InCdSbSe, (11-20)-oriented slab, approximately 9 Å thick, indexed in the ordered unit cell, with As on the outermost Sb sites by HISS+SOC => calculated minimum direct energy gap 1.902 eV
SnMoO4 (I41md), (110) surface, 4.7 Å film by DFT (r2SCAN) (remark: not the ground state) => calculated minimum direct energy gap 3.123 eV
GaNaAs(001) slab (C2/m), d_slab = 14.2 Å by hybrid DFT (HSE06) => calculated minimum direct energy gap 1.222 eV
InGa4Sb5 (I-4), (100) surface, 4.9 Å film by hybrid DFT (HSE06) => calculated minimum direct energy gap 0.648 eV
Cd2HgTe3, (010) film, about 14 Å thick ({110} on the underlying cubic axes), with S for the outermost Te by HISS => calculated minimum direct energy gap 1.611 eV
PtCaH4, (001)-oriented slab, thickness: approx. 10 Å, indexing: ordered cell by hybrid DFT (HSE06) => calculated minimum direct energy gap 2.467 eV
SnMgNa2Se4(100) slab (I-4), d_slab = 17.2 Å by HISS => calculated minimum direct energy gap 2.838 eV
Cu2BaSb2Se6(010) slab (P-1), d_slab = 13.6 Å by DFT (LDA) => calculated minimum direct energy gap 0.615 eV
HgCu2SiSeTe3(010) slab (Cm), d_slab = 8.5 Å by hybrid DFT (HSE06) (remark: doubtful: the cells may differ in a second way, such as a distortion that only some of them made, so their differences needn't come from the stated change) => calculated minimum direct energy gap 1.652 eV
orthorhombic KCN(001) slab (Pmmn), d_slab = 10.5 Å by hybrid DFT (HSE06) => calculated minimum direct energy gap 6.628 eV
YSiTe3 (P-31m), 2D form, 3-layer-thick film by optB88-vdW => calculated minimum direct energy gap 1.044 eV
Pb3SSe2(010) slab (C2/c), d_slab = 19.2 Å by hybrid DFT (HSE06) => calculated minimum direct energy gap 0.670 eV
Ba2SbSnP(100) slab (P21/m), d_slab = 14.7 Å by GW (G0W0@r²SCAN) => calculated minimum direct energy gap 1.235 eV
Mg3S2Se (Cc) by DFT (r2SCAN) => calculated minimum direct energy gap 3.742 eV
Al2BAs3(010) slab (Imm2), d_slab = 22.8 Å by HSE12 => calculated minimum direct energy gap 1.735 eV
TlCO2H(001) slab (Pnna), d_slab = 8.7 Å by hybrid DFT (HSE06) => calculated minimum direct energy gap 4.221 eV
CaK2Br4, (100)-oriented slab, approximately 12 Å thick, indexed in the ordered unit cell, with Cl on the outermost Br sites by HISS+SOC => calculated minimum direct energy gap 5.788 eV
GaIn3ScN5(100) slab (Imm2), d_slab = 3.4 Å by HISS (remark: doubtful: the cells may differ in a second way, such as a distortion that only some of them made, so their differences needn't come from the stated change) => calculated minimum direct energy gap 2.535 eV
CaF2-type UN2(111) slab, d_slab = 12.1 Å by DFT (PBEsol) => calculated minimum direct energy gap 0.915 eV
LaH2Cl (R-3m), 2D form, 3-layer-thick film by DFT (LDA) => calculated minimum direct energy gap 2.580 eV
V2InYO8(100) slab (I-4m2), d_slab = 3.5 Å by HISS => calculated minimum direct energy gap 4.608 eV
Cd5S3Se2(010) slab (Imm2), d_slab = 10.5 Å by DFT (PBEsol) => calculated minimum direct energy gap 1.410 eV
SnPbSTe(010) slab (P21/m), d_slab = 6.5 Å by hybrid DFT (HSE06) => calculated minimum direct energy gap 1.138 eV
PtBa6S5(010) slab (C2/m), d_slab = 13.4 Å by hybrid DFT (HSE06) => calculated minimum direct energy gap 2.775 eV